r2SCAN+U gives Sr₃MgV₁₂O₃₂ [C2/m, No. 12] an incompressibility of 66 GPa.
r2SCAN meta-GGA gives the (10-10) surface of Ca2Au6Ge3 [P-62m] (another cut) a surface energy of 0.78 J/m2.
PBE0 gives Ba₄CaMgSi₈B₄O₂₈ [Cm, No. 8] a calculated lowest direct bandgap of 7.39 eV, a mass per unit volume of 3.65 g/cm³ and a formation energy with respect to competing phases of 2 meV/atom.
r2SCANh gives In₂₄Al₇BiP₃₂ [P4̄3m, No. 215] a calculated Eg (with SOC) of 1.28 eV, a mass per unit volume of 4.38 g/cm³ and a formation energy with respect to competing phases of 32 meV/atom.
r2SCAN meta-GGA gives a Ca₁₆TiGe₁₅O₄₈(11̄0) slab [P1̄, No. 2] a surface energy of 1.35 J/m2.
r2SCAN meta-GGA gives Ba₄TiRu₃O₁₂ [R3̄m, No. 166] an incompressibility of 133 GPa.
r2SCAN meta-GGA gives AgHgO₂ [P1̄, No. 2] a magnetization M of 0.00 Bohr magnetons per atom.
r2SCAN meta-GGA predicts that Ti₁₅MoS₃₂ [R3̄m, No. 166] has a magnetization M of 0.00 Bohr magnetons per atom.
r2SCAN+rVV10 gives SrAs₂O₆ [P3̄1m, No. 162] a mass per unit volume of 4.99 g/cm³, a formation energy with respect to competing phases of -97 meV/atom and an atomisation energy per atom of 4.79 eV/atom.
the study of a defect (r2SCAN+rVV10, against HSE06's band edges) gives a N-for-O substitution (N_O) in Li₆ZnO₄ [P4₂/nmc, No. 137] a defect formation energy at mid-gap under the most favorable growth conditions of 2.73 eV.
r2SCAN+rVV10 predicts that a RuB₄(110) slab [Pmmn, No. 59] has a surface energy of 2.22 J/m2.
r2SCAN meta-GGA predicts that an ordered Cd₀.₂Zn₀.₈O(532̄) slab [Cc, No. 9] has a surface energy of 1.10 J/m2.
r2SCAN meta-GGA gives the (201) surface of LaPdSb2 [P4/nmm] (remark: perhaps lowered by a distortion) a surface energy of 0.80 J/m2.
r2SCAN+rVV10 gives the (001) surface of KSrNb2O6 [P4/mmm] a surface energy of 1.35 J/m2.
r2SCAN meta-GGA gives a Gd₃Pd₂Tl₃(112̄0) slab [P6̄2m, No. 189] a surface energy of 1.03 J/m2.
r2SCAN+rVV10 gives colquiriite-type LiSrAlF₆ a V/N of 12.5 Å³ per atom.